a thermal average over PBEsol's bands (fitted to HSE06's) gives NbFeSb half-Heusler (carriers: electrons) a HSE06 conductivity effective mass of electrons of 0.335 m₀. r2SCAN meta-GGA gives the (111) facet of cubic Pb3GeO4 [I-43m] (remark: perhaps lowered by a distortion) a γ_surf of 0.12 J m-2. r2SCAN, for the best-conducting or the mean polarisation predicts that tetragonal Ca11Bi2O11 [I4/mmm] has a lowest plasmon excitation energy (polarization-averaged or polarized along the best-conducting direction) of 2.63 eV. r2SCAN meta-GGA predicts that rhombohedral Ba7Th(BO3)6 [R-3] has a heat of formation of -3.10 eV per atom. r2SCAN+rVV10 gives orthorhombic ZnSnSe3 [P222_1] a total magnetic moment per atom of 0.00 μ_B/atom. r2SCAN meta-GGA gives K2Ti2O5 [C2/m] an electronic contribution to the dielectric constant from r2SCAN of 3.34. r2SCAN+rVV10 predicts that tetragonal HfTa4As5 [I4_1] has a V/N of 17.6 Å³ per atom. Boltzmann equation in r2SCAN+U, with Al's mass set to 52 gives rhombohedral AlCrO3 [R3c] (temperature: 600, mass of: Al, mass: 52.0) a mean relative phonon linewidth at 600 K (BTE, r2SCAN+U, one element's mass changed) of 1.86 %, a coherence fraction κC/κL at 600 K (r2SCAN+U, BTE, one element's mass changed) of 4.44 %, a four-phonon scattering fraction for heat-carrying phonons at 600 K (BTE, r2SCAN+U, one element's mass changed) of 5.7 % and a phonon MFP at 50% κL accumulation at 600 K from the r2SCAN+U BTE with the atomic mass of one element modified of 28.9 nm. r2SCAN meta-GGA gives rhombohedral TiV3C4 [R-3m] a V/N of 9.2 Å³ per atom. r2SCAN meta-GGA gives KAu4Ga6 [I4/mmm] a transport spin polarisation Pt (negative for minority spin) of 0.00 % and a largest minus smallest principal plasma frequency of 2.33 eV. r2SCAN+rVV10 predicts that rhombohedral AlGeSe [R-3m] has a V/N of 24.1 Å³ per atom. r2SCAN meta-GGA gives Mg5Al6O14 [P-1] an incompressibility of 187 GPa. r2SCAN with independent particles and HSE06's gap, at 589 nm gives orthorhombic Bi2HfTiO7 [Imma] a birefringence at 589 nm (if below the direct band gap) of 0.032 and a refractive index n at 589 nm (below the direct band gap) of 2.55. r2SCAN meta-GGA gives cubic ZnAl3 [Pm-3m] a mass per unit volume of 3.87 g/cm3, an E_compound − E_competing phases of 41 meV per atom, an E_coh of 3.02 eV per atom and a total density of states (TDOS) at EF of 0.35 per eV per atom. HSE06 hybrid DFT gives tetragonal ordered NaMg0.5Cd1.5AlTe4 [P-4] a mass per unit volume of 4.43 g/cm3 and an E_compound − E_competing phases of 15 meV per atom. r2SCAN meta-GGA predicts that orthorhombic Yb2Al2O5 [Pnma] has a G of 81 GPa and a modulus of elasticity of 208 GPa. DFT (PBEsol) predicts that tetragonal CaCuAg5 [I-4m2] has a computed Eg of 0.00 eV. r2SCAN meta-GGA gives tetragonal LuSc5Au6Sb8 [I-4] a V/N of 22.6 Å³ per atom. r2SCAN, for the best-conducting or the mean polarisation gives Mg3TaO2N2 [P4/mmm] a lowest plasmon excitation energy (polarization-averaged or polarized along the best-conducting direction) of 2.23 eV. r2SCAN meta-GGA gives MoGaSi [Fdd2] a heat of formation of -0.26 eV per atom. r2SCAN meta-GGA predicts that tetragonal ZrCuAl4 [I4/mmm] has a 300 K resistivity of 8-nm-wide square nanowires calculated with the r²SCAN functional of 25.7 μΩ-cm. r2SCAN+rVV10 predicts that orthorhombic Tl2PtSe2 [Pbam] has a heat of formation of -0.44 eV per atom. r2SCAN meta-GGA predicts that the (110) facet of tetragonal La2MgC4 [P4/mbm] has a γ_surf of 1.10 J m-2. r2SCAN+U gives KNiO2 [I-42d] a heat of formation of -1.20 eV per atom. HSE06 hybrid DFT predicts that monoclinic ordered CdSiAs0.5P1.5 [C2] has a computed Eg of 1.91 eV. Boltzmann equation in r2SCAN+rVV10 gives tetragonal CuGaGe2P4 [I-4] (temperature: 300) a mean phonon thermal conductivity κph at 300 K calculated using r2SCAN with van der Waals corrections of 53.6 W m-1 K-1, a smallest eigenvalue of the κL tensor at 300 K (r2SCAN-BTE) of 51.08 W m-1 K-1, an anisotropy factor κ_lat(max)/κ_lat(min) at T = 300 K from the BTE with the r2SCAN meta-GGA of 1.07, a r2SCAN BTE mode-averaged phonon linewidth normalized by frequency at 300 K of 0.55 % and a Wigner coherence term as a fraction of the total lattice thermal conductivity at 300 K (r2SCAN, Boltzmann transport) of 0.24 %. DFT (PBEsol) predicts that tetragonal ScTi4N5 [I4/mmm] has an Allen–Dynes logarithmic average frequency of 34.6 meV, an intrinsic London penetration depth of 38 nm, a clean-limit coherence length of 64 nm, a superconducting gap anisotropy on the Fermi surface of 51 % and a λ⟨ω²⟩ of 1206 meV². r2SCAN meta-GGA gives orthorhombic LiLuTi2O6 [Pnma] an E_compound − E_competing phases of 17 meV per atom. r2SCAN meta-GGA gives hexagonal W4IrC3 [P-6m2] a reflectivity at 58.4 nm (TDDFT) of 37.7 %, a reflectivity at 30.4 nm (TDDFT) of 0.65 %, a 1/α at 58.4 nm (TDDFT) of 4.7 nm and a 1/α at 30.4 nm (TDDFT) of 15.6 nm. Boltzmann equation in the hybrid HSE06 predicts that ZnSi8S [R3m] (temperature: 300) has an orientation-averaged phonon thermal conductivity at 300 K calculated with the HSE06 hybrid functional of 19.2 W m-1 K-1, a κL along the lowest-κ direction at 300 K (HSE06, BTE) of 8.25 W m-1 K-1, a κL,max/κL,min at 300 K (HSE06, BTE) of 3.00, an average phonon linewidth as a percentage of frequency at 300 K from a BTE calculation at the HSE06 level of 0.80 % and a κC/(κP + κC) at 300 K (phonon BTE, HSE06) of 0.86 %. HSE06, on the structure from r2SCAN gives orthorhombic Lu2W3O12 an electronic contribution to the relative permittivity at the HSE06 level of 2.64. r2SCAN0 predicts that La3Re5O22 [R-3] has a computed lowest direct bandgap of 3.00 eV, a mass per unit volume of 5.79 g/cm3 and an E_compound − E_competing phases of 71 meV per atom.